Computed values

| compound | symmetry | case | functional | result |
|---|---|---|---|---|
| aluminum oxide (Al₂O₃) | C2/m, No. 12 | n-type conduction | r²SCAN + SOC | Seebeck coefficient at 600 K (doping 1e+18 per cm³) -466 μV/K; Seebeck coefficient at 600 K (doping 1e+19 per cm³) -271 μV/K; Seebeck coefficient at 600 K (doping 1e+20 per cm³) -104 μV/K |
| Cu₂HgGeTeSe₃ | Cm, No. 8 | n-type conduction | HSE06 + SOC | Seebeck coefficient at 600 K (doping 1e+18 per cm³) -294 μV/K; Seebeck coefficient at 600 K (doping 1e+19 per cm³) -168 μV/K; Seebeck coefficient at 600 K (doping 1e+20 per cm³) -74 μV/K |
| magnesium indium vanadium nitride (Mg₂InVN₄) | Pmn2₁, No. 31 | p-type carriers | r²SCAN + SOC | Seebeck coefficient at 600 K (doping 1e+18 per cm³) 750 μV/K; Seebeck coefficient at 600 K (doping 1e+19 per cm³) 552 μV/K; Seebeck coefficient at 600 K (doping 1e+20 per cm³) 355 μV/K; Seebeck coefficient at 600 K (doping 1e+21 per cm³) 166 μV/K |
| nickel phosphide (NiP) | Pbca, No. 61 | n-type conduction | HSE06 + SOC | Seebeck coefficient at 600 K (doping 1e+18 per cm³) -4 μV/K; Seebeck coefficient at 600 K (doping 1e+19 per cm³) -4 μV/K; Seebeck coefficient at 600 K (doping 1e+20 per cm³) -5 μV/K; Seebeck coefficient at 600 K (doping 1e+21 per cm³) -9 μV/K |